With r2SCAN+rVV10, we obtain for Au_5/h-BN monolayer (most stable structure that is 3D or stands on the surface) a shortest Au-Au bond length in the cluster of 2.59 Å, a min. distance to a surface nitrogen atom of 2.54 Å, a cluster net charge from Bader analysis of -0.08 e, a m$_{s}$ of the cluster (Hirshfeld, net) of 0.8 μ_B and an E$_{adh}$ (vs. isolated cluster at its as-adsorbed geometry, positive if bound) of 1.00 eV.
Calculations on Au 3-mer on Si(111) with a complete CH$_{3}$ termination of one CH$_{3}$ on every top Si atom (most stable structure that is 3D or stands on the surface) with r2SCAN+rVV10 yield a shortest Au-Au bond length in the cluster of 2.54 Å, a min. distance to a surface hydrogen atom of 1.95 Å, a cluster net charge from Bader analysis of -0.14 e, a m$_{s}$ of the cluster (Hirshfeld, net) of 0.9 μ_B and an E$_{adh}$ (vs. isolated cluster at its as-adsorbed geometry, positive if bound) of 1.01 eV.